With rev-vdW-DF2, we obtain for an ordered monolayer of the thiol C18H38S (R-SH → RS* + H*, R = octadecyl, H* on a surface anion) on bare tetragonal SrTiO3(001), TiO2-ended (3.3 molecules/nm², 1 per cell) (remark: this kind of calculation missed its lab check; such tilts were far too large) a chain tilt with respect to the substrate normal of 54 degrees.